Calculated properties

formula & case & theory & mean Ge-C bond length [Å] & shortest intermolecular Ge-H contact [Å] & shortest intermolecular Ge-Ge contact [Å] & shortest intermolecular Ge-C contact [Å] \\
\hline
solid C2H8GeO (SMILES CO[CH2][GeH3]) & molecular crystal, space group Pna21, 8 formula units per primitive cell, hypothetical packing copied from the Si analogue & rev-vdW-DF2 & 1.968 & 2.99 & 4.33 & 3.82 \\